Simulation summary

[LAK with a full core hole on r2SCAN geometries] a-InGaZnO₄ at a low density of 5.24 g/cm³, O atom (neighbours Ga at 1.91 Å (which has 4 O), Zn at 1.92 Å (4 O), Ga at 1.94 Å (4 O), Zn at 2.43 Å (4 O); 2.71 Å from the defect) at an O vacancy (charge +2; the missing O was bonded to 2 In and 2 Zn; nearest metals In at 2.0 Å, Zn at 2.2 Å, Zn at 2.3 Å, Ga at 3.4 Å and Ga at 3.8 Å) (remark: such values missed their lab check; a learned potential made the glass; includes a lasting rearrangement of the glass): O K-edge XANES onset shift (same atom, with defect minus without) = -0.07 eV, E_centroid(with defect) − E_centroid(without defect) for the same atom's O K-edge absorption = -0.15 eV
[DFT (r2SCAN)] In-Ga-Zn oxide (amorphous, 1:1:2 metal atomic ratio), O atom (bonded to 3 In and 1 Zn; 1.96 Å from the defect) at an O vacancy (charge +2; the missing O was bonded to 3 In and 1 Zn; nearest metals In at 2.1 Å, In at 2.2 Å, Zn at 2.4 Å, In at 2.8 Å and Zn at 3.5 Å) (remark: such values missed their lab check; a learned potential made the glass; includes a lasting rearrangement of the glass): ¹⁷O quadrupole coupling C_Q (eQV_zz/h) = -3.71 MHz, quadrupolar asymmetry parameter η_Q = 0.73